Simulation summary

Calculations on FePtNi (space group C2) with HSE03 yield a calculated band gap of 0.00 eV. With PBEsol, we obtain for the (11-20) surface of Mg2Au4AgAl (space group R-3m) (6.8 Å film) a calculated band gap of 0.00 eV. With PBEsol, we obtain for the (0001) MgNiO<sub>3</sub> surface (space group R-3) (4.5-Å-thick slab) a calculated band gap of 1.30 eV. With HSE06, we obtain for Pd<sub>3</sub>S (space group Cmcm) a calculated band gap of 0.00 eV. Calculations on ZrTaW2C4 (space group P21/m) with BEEF-vdW yield a calculated band gap of 0.00 eV. With GW (G₀W₀@r2SCAN), we obtain for the (100) surface of YWN3 (space group Ama2) (5.6 Å film) a calculated band gap of 3.36 eV. With PBEsol, we obtain for the (100) Ra<sub>2</sub>MgF<sub>6</sub> surface (space group I4/mmm) (4.1-Å-thick slab) a calculated band gap of 6.15 eV. Calculations on a (100)-oriented film of ZrMo<sub>4</sub> (thickness ≈ 7 Å, indexed as {210} in the underlying cubic cell) with HSE12s+SOC yield a calculated band gap of 0.00 eV. With HSE06, we obtain for the (010) IrCo<sub>4</sub>Al<sub>5</sub> surface (space group Cmmm) (10.1-Å-thick slab) a calculated band gap of 0.00 eV. With HSE06, we obtain for HfVSn2O8 (space group Immm) a calculated band gap of 2.80 eV. With vdW-DF3-opt1, we obtain for B19 WIr a calculated band gap of 0.00 eV. With HSE03, we obtain for FePt<sub>5</sub> (space group P-62m) a calculated band gap of 0.00 eV. With HISS, we obtain for the (001) Y<sub>2</sub>RhAl<sub>4</sub>Ge<sub>2</sub> surface (space group I4/mmm) (9.8-Å-thick slab) a calculated band gap of 0.00 eV. Calculations on the (001) CsAlSe<sub>2</sub> surface (space group C2/c) (5.5-Å-thick slab) with HSE06 yield a calculated band gap of 3.49 eV. With TPSS, we obtain for Y<sub>4</sub>HfC<sub>3</sub>N<sub>2</sub> (space group Cm) a calculated band gap of 0.00 eV. Calculations on the (11-20) CrMo<sub>2</sub>CN<sub>2</sub> surface (space group P-6m2) (5.6-Å-thick slab) with r2SCAN yield a calculated band gap of 0.00 eV.